Computed values

slab model of the orthorhombic Pca21 HfO₂ (001) surface (free-standing, 6 cation layers), polar axis c, 1×2 cell, with 2 × (OH⁻ added on the positive face and H⁺ added on the negative face), doped with 1 N for O and 1 F for O per 52 Å² cell, dopants in the outermost cation layer at the polarization's positive face; r2SCAN on r2SCAN+rVV10 geometries (remark: the same calculation in r2SCAN+rVV10 missed its lab check; includes a lasting rearrangement of the host); segregation energy (mid-slab reference, negative values favourable): -1.132 eV per N
m-Hf₀.₅Zr₀.₅O₂ (1̄11) slab in vacuum (P21/c, 6 cation layers), Hf and Zr in alternate planes, bare, doped with 2 N for O and 1 O vacancy per 44 Å² cell, dopants in the outermost cation layer; r2SCAN on r2SCAN+rVV10 geometries (remark: the same calculation in r2SCAN+rVV10 missed its lab check); segregation energy (mid-slab reference, negative values favourable): -0.489 eV per N
slab model of the orthorhombic Pca21 ZrO₂ (001) surface (free-standing, 6 cation layers), polar axis c, 1×2 cell, with 2 × (OH⁻ added on the positive face and H⁺ added on the negative face), doped with 2 N for O and 1 O vacancy per 53 Å² cell, dopants in the outermost cation layer at the polarization's positive face; LDA on r2SCAN+rVV10 geometries (remark: the same calculation in r2SCAN+rVV10 missed its lab check; includes a lasting rearrangement of the host; the doped film is only metastable with the dopants in the middle); segregation energy (mid-slab reference, negative values favourable): -0.975 eV per N